Calculated properties

GaN (space group No. 136) was studied in HSE06 hybrid DFT, where its calculated electronic band gap equals 3.2 eV. Measurements on GaN (wurtzite, P63mc) find a band gap of 3.44 eV (300 K).

Ce₂SiS₅ (space group No. 14) was studied in r2SCAN meta-GGA, where its electron effective mass at 14° from the c axis equals 40 m_e.

Within r²SCAN+rVV10 shifted to the HSE06 gap, C₉H₃FMn₂O₆ (space group No. 15) is found to have a photon energy at which the direct absorption coefficient reaches 1 μm⁻¹ of 3.81 eV, a calculated E_onset − Eg of 0.11 eV, a photon energy at which the direct absorption coefficient reaches 10 μm⁻¹ of 5.26 eV, a direct-transition absorption coefficient α(589 nm) of 0.00 per μm and a theoretical maximum power conversion efficiency of a 0.5 μm thick solar cell from direct absorption of 0.2 %.

Within r2SCAN meta-GGA, Ca₅MgPd₆ (space group No. 71) is found to have a Pd 4d electron count per atom (filled states) of 9.7 and a centroid of the occupied Pd 4d PDOS (EF = 0) of -2.76 eV.